Calculated properties

LaPt2GeSb [P21/m] / r2SCAN / Ge quadrupolar coupling constant CQ (absolute value): 28.6 MHz / max. NQR freq. (Ge): 4.75 MHz / electric field gradient Vzz at Sb: 4.36 ×10²¹ V/m² / EFG asymmetry parameter η at the Sb site: 0.17 / Sb quadrupolar coupling constant CQ (absolute value): 57.2 MHz / max. NQR freq. (Sb): 17.1 MHz
tetragonal Sc4RhIr3 [I4/mmm, tetragonal] / r2SCAN / average QTAIM charge of Sc: 1.62 e / average QTAIM charge of Rh: -1.28 e / average QTAIM charge of Ir: -1.73 e